DFT results

Crystal, System, Method, Remark, Segregation energy from its most stable site in bulk Cu (negative if bound) (most stable site) [eV]
fcc Cu Σ11 (113)[1-10] symmetric tilt GB with P at the boundary, with 1.18 solute atoms per square nanometre, GGA-PBEsol, the same calculation in r2SCAN missed its lab check, -0.23